First-principles data

cubic BaFeO3 (Pm-3m); LDA+U; density of states within about 0.2 eV of the Fermi level 0.331 states/eV per atom; spin polarisation near the Fermi level 13.68 %; largest spin moment on one atom 3.775 μB
AgCuPS4 (I-4), -1.5% biaxial strain in the (001) plane; r2SCAN; density of states within about 0.2 eV of the Fermi level 0.703 states/eV per atom; energy relative to the unstrained cell 1.268 meV/atom; mean in-plane stress, positive in tension -0.522 GPa
NbMoAl6 (P4/mmm); LDA; density of states within about 0.2 eV of the Fermi level 0.511 states/eV per atom
Mg3Pd4Ga2 (P-3m1), under biaxial strain of -2.4% in the (0001) plane; HSE12; density of states within about 0.2 eV of the Fermi level 0.280 states/eV per atom; mean in-plane stress, positive in tension -6.502 GPa
Ni7Mg (Fm-3m), -0.5% biaxial strain in the (001) plane; WC; density of states within about 0.2 eV of the Fermi level 1.228 states/eV per atom; spin polarisation near the Fermi level -65.01 %; largest spin moment on one atom 0.505 μB
VMoNi8 (P4/m); TM; density of states within about 0.2 eV of the Fermi level 1.175 states/eV per atom
Ti4RuRh (P4/mmm); AM05+SOC; density of states within about 0.2 eV of the Fermi level 0.795 states/eV per atom
CaY2GaO (P4/mmm); HISS; density of states within about 0.2 eV of the Fermi level 0.317 states/eV per atom
ZrSnSe2Te2 (P-3m1), under biaxial strain of +1.5% in the (0001) plane; HSE06+D3(BJ); density of states within about 0.2 eV of the Fermi level 0.127 states/eV per atom
BaCuGa3 (I4mm), under biaxial strain of +2.4% in the (001) plane; HSE06; density of states within about 0.2 eV of the Fermi level 0.342 states/eV per atom
NbCr4Mo2 (R-3m); vdW-DF-C09; density of states within about 0.2 eV of the Fermi level 0.641 states/eV per atom
ScTaZr6 (P-6m2); BEEF-vdW; density of states within about 0.2 eV of the Fermi level 1.038 states/eV per atom
AgCuZn4 (C2/m), under biaxial strain of -1.5% in the (100) plane; r2SCAN+D3(BJ); density of states within about 0.2 eV of the Fermi level 0.199 states/eV per atom; mean in-plane stress, positive in tension -1.787 GPa
La4O3 (I4/mmm); optB88-vdW; density of states within about 0.2 eV of the Fermi level 0.712 states/eV per atom
LaCuGe (P-6m2); SCAN; density of states within about 0.2 eV of the Fermi level 0.612 states/eV per atom; mean Fermi velocity 2.536 10⁵ m/s
CaAs (P63/mmc), started as NiAs type; r2SCAN; density of states within about 0.2 eV of the Fermi level 0.751 states/eV per atom; mean Fermi velocity 4.703 10⁵ m/s; energy relative to the P-62m structure 337.9 meV/atom
Ta4NbW5 (P4/mmm); r2SCAN; density of states within about 0.2 eV of the Fermi level 0.693 states/eV per atom
NiAgCuAl (Pmmm); r2SCAN; density of states within about 0.2 eV of the Fermi level 0.404 states/eV per atom; mean Fermi velocity 6.184 10⁵ m/s
NiCo3Al4 (P4/mmm); PBEsol; density of states within about 0.2 eV of the Fermi level 0.565 states/eV per atom; shear modulus (Hill average) 90.19 GPa; Young's modulus (Hill average) 233.2 GPa; elastic constant C11 288.1 GPa; elastic constant C12 117.2 GPa; elastic constant C13 167.1 GPa
Fe5Pt3 (C2/m); PBEsol; density of states within about 0.2 eV of the Fermi level 0.886 states/eV per atom; spin polarisation near the Fermi level -47.83 %; largest spin moment on one atom 2.716 μB
FeCo3Al2 (P4/mmm), [001] axis strained uniaxially by +0.5%; r2SCAN; density of states within about 0.2 eV of the Fermi level 0.258 states/eV per atom; largest spin moment on one atom 3.124 μB
Sc5IrIn4 (P4/mmm); SCAN+rVV10; density of states within about 0.2 eV of the Fermi level 0.777 states/eV per atom
NbCoCu4 (F-43m), +1.5% biaxial strain in the (001) plane; PBEsol (remark: doubtful: the average over energy may be far from the value at the Fermi level itself, and can even change the other way); density of states within about 0.2 eV of the Fermi level 0.423 states/eV per atom
NbCo2Si (Fm-3m); PBEsol; density of states within about 0.2 eV of the Fermi level 1.126 states/eV per atom; mean Fermi velocity 1.840 10⁵ m/s; spin polarisation near the Fermi level -61.11 %; largest spin moment on one atom 0.776 μB